Calculated properties

1. InGaZnO4 [P2/m], N on O's site next to Zn on Ga's site, Ga and Zn ordered in rows, charge +1, spin 1/2, on the O site with 2 Ga and 2 Zn at a mean 1.99 Å, about Cs symmetry, nucleus: Zn with 4 O at 1.91 to 2.01 Å, part of the defect, 3.16 Å from the atom with the most spin: HSE06 hybrid DFT (remark: this charge is never the stable one; the isotropic part lacks core polarization) smallest-magnitude principal value of the ⁶⁷Zn hyperfine tensor -0.08 MHz, ⁶⁷Zn HFC tensor eigenvalue of intermediate magnitude -0.37 MHz, ⁶⁷Zn HFC tensor eigenvalue of greatest magnitude -0.37 MHz
2. tausonite (TiSrO3), silicon at the strontium position: r2SCAN with HSE06 band edges (remark: the perfect host is probably unstable at 0 K; a further charge may be stable) upper limit of the stable charge-state range 2 e, lowest thermodynamically stable charge state 0.00 e
3. the aqueous cleavage of the Si-H bond of Si(SiH3)(NH2)(OH)-H (a cluster model of silicon with nitrogen) by water, 3 further explicit waters, in pure water, associative path: PBE0-D3(BJ)/SMD//B3LYP-D4 (remark: this method missed its lab check; probably overstates the barrier, as another protonated group would leave first) overall free-energy barrier ΔG‡ (25 °C, largest climb from the reactants or any earlier minimum) 75.0 kJ/mol, log10 of the Eyring rate constant per bond (s⁻¹) in pure water at 25 °C -0.4
4. dissociative (e,2e) reaction of gas-phase InCl2(OCH2CF3) leading to neutral InCl(OCH2CF3) and the Cl⁺ ion: ωB97M-V//ωB97X-D3(BJ) (remark: not checked against measurements) thermochemical onset at 0 K 16.77 eV
5. gas-phase ligand exchange WH2Cp2 + Al(CH3)3 → WH(CH3)Cp2 + AlH(CH3)2: transition-state theory with Eckart tunneling on ωB97M-V//ωB97X-D3(BJ) (remark: not checked against measurements) log₁₀ reaction probability per collision (100 °C, high-pressure limit) -27.9, log₁₀ reaction probability per collision (200 °C, high-pressure limit) -23.3, log₁₀ reaction probability per collision (300 °C, high-pressure limit) -20.3, log₁₀ reaction probability per collision (400 °C, high-pressure limit) -18.2
6. gas-phase CCl2I fragmenting into CCl2 and atomic iodine: ωB97M-V//ωB97X-D3(BJ) (remark: not checked against measurements) BDE at 0 K 1.51 eV
7. OH-terminated amorphous SiO2 (4.1 OH nm⁻²), surface O atom (bonded to Si, and to Hf of the adsorbate; 0.5 Å below the adsorbate-free surface's top heavy atom; one of 2 alike) beside the adsorbed product of the step O-H* + O-HfCl3* → (O)2HfCl2* + HCl (earlier: HfCl4 binds at O-H and loses Cl as HCl), coverage 0.69 per nm²: PBEsol ΔSCF on r2SCAN+rVV10 geometries (remark: its lab check passed, but had no case like this; one small patch, and a learned potential made the glass; the surface is metastable, as it has a lower form; the product may have lower forms) O 1s core ionization energy (relative to the vacuum level of the surface with no adsorbate, calibrated using one experimental peak) 537.61 eV, binding energy offset of the oxygen 1s photoemission peak from the substrate's own peak -0.55 eV
8. gas-phase dissociation Sn(O)Me⁺ (rearranged) → SnMe + O⁺: ωB97M-V//ωB97X-D3(BJ) (remark: not checked against measurements) energy change on dissociation at 0 K 12.13 eV
9. polar orthorhombic (Pca21) ZrO2 with Sc on 6.25% of the cation sites and compensating vacancies on 1.56% of the O sites, clamped to the polar phase's (111) plane at -1% biaxial strain, in its own lowest orientation, one quasi-random Zr30Sc2O63 cell: HSE06 on r2SCAN+rVV10 geometries (remark: not checked against measurements) calculated energy gap (counting any defect levels) 4.91 eV
10. antipolar o-HfO2 (Pbca) containing 3.12% La and 3.12% Al on a cation basis plus compensating V_O on 1.56% of the O sublattice, stress-free, one quasi-random Hf30LaAlO63 cell: r2SCAN meta-GGA (remark: not checked against measurements) shortest lattice parameter of the pseudocubic cell 5.007 Å, intermediate pseudocubic lattice parameter 5.071 Å, longest edge of the pseudocubic cell 5.226 Å
11. zincite (ZnO), carbon at the oxygen position, neutral, 2 unpaired electrons, 1e20 defects/cm³: HSE06 (partly with r2SCAN force constants) + T-matrix and Boltzmann transport (remark: the same calculation in r2SCAN missed its lab check; leaves out scattering by the defect's spin or reorientation; the change in the bonds probably reaches beyond the atoms calculated; from a small supercell, whose images affect the defect strongly; the longest shear waves are probably too slow) average rate of phonon scattering by defects at 0.5 THz 0.45 ns⁻¹, average rate of phonon scattering by defects at 1 THz 5.0 ns⁻¹
12. B–F bond cleavage in [B(OH)3–F]⁻ via acid hydrolysis with aqueous H3O⁺, 3 further explicit waters, etchant at 1 mol/L, dissociative path: ωB97M-V/SMD//B3LYP-D4 (remark: this method missed its lab check; the change with temperature is unreliable) overall free-energy barrier ΔG‡ (80 °C, largest climb from the reactants or any earlier minimum) 41.5 kJ/mol, common logarithm of the transition-state theory (TST) rate per bond per second in 1 molar etchant at 80 °C 6.7, overall free-energy barrier ΔG‡ (160 °C, largest climb from the reactants or any earlier minimum) 54.0 kJ/mol, common logarithm of the transition-state theory (TST) rate per bond per second in 1 molar etchant at 160 °C 6.4
13. a 4-atom Rh cluster on monolayer MoTe2, lowest form found, unreacted with the surface: rev-vdW-DF2 (remark: the same calculation in r2SCAN+rVV10 missed its lab check; the flat form isn't level) average adatom–adatom binding energy per atom of the cluster, isolated-adatom reference (positive = attractive) 0.67 eV, energy per atom relative to the bulk metal 2.07 eV, Eb = (E_slab + n E_atom − E_cluster/slab)/n 4.04 eV, ΔE of fission into supported clusters of size 2 and 2 -0.45 eV
14. gaseous CoCp, name: (cyclopentadienyl)cobalt: PBE0-D3(BJ)//ωB97X-D3(BJ) IE_v 6.61 eV, first adiabatic ionization energy 6.64 eV
15. formation of MoO(SiH2Cl)Cl2 from MoOCl3 and SiH2 via gas-phase insertion: r2SCAN-D4//ωB97X-D3(BJ) (remark: the same calculation in ωB97M-V missed its lab check on activation energies) transition-state enthalpy at 298 K (relative to the separated reactants, doublet path, step 2 of 2) -232.1 kJ/mol
16. vacant O site near the junction of Al2O3 with the (001) surface of Si, 0.2 Å into the amorphous Al2O3 from interface 1, the upper (001) face of Si against Al2O3, total charge 0, reaction: among the atoms of the O vacancy + H2, a step that breaks Si-Si, Al-O, O-Al, O-Al and H-H and forms Si-H, Si-H, Si-H and Al-H: RPBE (remark: one path at one site in one model; not checked against measurements) reaction energy, ΔE 0.63 eV
17. a (101) superlattice of rutile TiO2 and SiO2, 2 and 2 cation planes in turn, stress-free, space group P21/c, the ideal rutile cell's axes: PBEsol on r2SCAN+rVV10 geometries (remark: not checked against measurements) mean Born dynamical charge of titanium in the a direction 5.26 e, mean Born charge of titanium in the b direction 5.86 e, mean Born effective charge Z*cc of Ti 5.53 e, mean Born dynamical charge of silicon in the a direction 4.18 e, mean Born charge of silicon in the b direction 4.05 e, mean Born effective charge Z*cc of Si 5.20 e
18. amorphous Al2O3 surface with an OH density of 7.2 nm⁻², PH3 adsorbed, 1.11 nm² cell: r2SCAN+rVV10 (remark: includes a surface proton's move; one patch of a glass that a learned potential made; the slab has a lower form) Δμz of the cell on adsorption, with z along the outward normal and positive meaning positive end outward 0.28 e Å, ZPVE contribution to the adsorption energy 0.07 eV, molar entropy of adsorption (harmonic) at 250 °C and 1 bar -121 J/(mol K)
19. the reaction HCOOH* → CHOH* + O* on Mo(110): r2SCAN+rVV10//rev-vdW-DF2 (remark: the same calculation in rev-vdW-DF2 missed its lab check) forward activation barrier from the adsorbed reactant 0.40 eV, ETS relative to the gas-phase reactant -1.54 eV
20. Mo3Si [Pm-3n], phosphorus interstitial: PBEsol + defect scattering theory (remark: not checked against measurements; a host atom left its site as it relaxed) dρ_0/dc (c → 0) 21.6 μΩ cm per at.%
21. gaseous AlH(nBu), name: butylhydridoaluminium: ωB97M-V without VV10//ωB97X-D3(BJ) (remark: not checked against measurements) orientationally averaged static electronic polarizability 13.8 Å^3
22. selenium–gold neutral-atom pair in isolation, lowest electronic state found, relative to the separate atoms: scalar-relativistic Hartree-Fock (remark: not checked against measurements) interatomic potential at 0.8 Å 578.4 eV, interatomic potential at 0.9 Å 357.5 eV, interatomic potential at 1 Å 222.7 eV, interatomic potential at 1.1 Å 139.1 eV, interatomic potential at 1.2 Å 87.37 eV, interatomic potential at 1.3 Å 55.21 eV
23. initially bare Si(100), with buckled dimers (p(2×2)), after adding 13.5 F per nm², one impact of a neutral 50 eV Ar atom, incident at 75° from the normal, on a line that passes 1.42 Å from F 0.9 Å above the top and 1.69 Å from F 0.3 Å above the top, slab at 0 K, depths below the host's highest atom, negative above it: r2SCAN molecular dynamics (remark: one trajectory, not a mean) depth of the projectile at t = 149.1 fs -4.01 Å
24. gas-phase ion-pair formation e⁻ + SnEtCl3 → SnEtCl2⁺ + Cl⁻ + e⁻: B2GP-PLYP-D3(BJ)//ωB97X-D3(BJ) (remark: not checked against measurements) thermochemical onset at 0 K 7.83 eV
25. CoSi [P2_13], randomly distributed N interstitials, 12.0 per 100 lattice sites: LDA on PBEsol geometries (remark: run without spin, though such a defect may be magnetic; not fully relaxed) N(EF) 0.40 states/(eV atom)
26. elementary step CH2NH* → CH2* + NH* on Si-terminated PtSi(011) (b < a < c setting): harmonic transition-state theory on r2SCAN+rVV10//rev-vdW-DF2 (remark: the same calculation in rev-vdW-DF2 missed its lab check on barriers; the surface itself rearranges) log10 kb (s⁻¹ per site, unit coverages) at 300 °C 6.4
27. gas-phase dissociative ionization e⁻ + HNEt2 → CH3CHNHCH2CH3⁺ + H + 2 e⁻, parent molecule: diethylamine: ωB97M-V//ωB97X-D3(BJ) thermochemical onset at 0 K 9.02 eV
28. HfSiO4 [I41/amd], vacancy of O next to interstitial H, charge 0, spin 1/2, about Cs symmetry, nucleus: H with 1 Si at 1.47 Å and 1 Hf at 2.33 Å, part of the defect, 2.8 Å from the atom with the most spin: r2SCAN on HSE06 geometries (remark: this charge is never the stable one) ¹H isotropic hyperfine coupling constant -21.5 MHz, ¹H dipolar hyperfine coupling T (A∥ = a_iso + 2T) 17.3 MHz, Voronoi spin population of the atom 0.203 electrons
29. Hf0.5Zr0.5O2 in the antipolar Pbca phase with Ca substituting on 3.12% of cation sites and O-site vacancies on 1.56% (compensating) plus 1.56% (uncompensated) of O sites, stress-free, one quasi-random Zr16Hf15CaO62 cell: r2SCAN+rVV10 (remark: not checked against measurements) shortest lattice parameter of the pseudocubic cell 5.019 Å, intermediate pseudocubic lattice parameter 5.088 Å, longest edge of the pseudocubic cell 5.244 Å
30. step TaBr2* + H* → TaBr* + HBr* on Al3Ta(110) with Al termination: r2SCAN+rVV10//rev-vdW-DF2 (remark: the same calculation in rev-vdW-DF2 missed its lab check) activation energy relative to the separately adsorbed reactants 1.84 eV
31. the reaction MoO(NH3)Cl3* → MoO(HCl)(NH2)Cl2* on Mo/N-terminated β-Mo2N(001): harmonic transition-state theory on optB88-vdW//rev-vdW-DF2 (remark: the same calculation in rev-vdW-DF2 missed its lab check on barriers) base-10 logarithm of the forward reaction rate constant in s⁻¹ at 200 °C -1.0, base-10 logarithm of the forward reaction rate constant in s⁻¹ at 300 °C 1.3, base-10 logarithm of the forward reaction rate constant in s⁻¹ at 400 °C 2.9, log10 of the reverse rate constant in s⁻¹ at 300 °C 9.5
32. H(ads) on Ru(0001) predosed with Si to 15.7 atoms per nm², 1.59 nm² cell: r2SCAN+rVV10//rev-vdW-DF2 (remark: the same calculation in rev-vdW-DF2 missed its lab check on clean surfaces; the search may have missed a lower arrangement of the layer) formation energy with H2(g) as the reference state -0.51 eV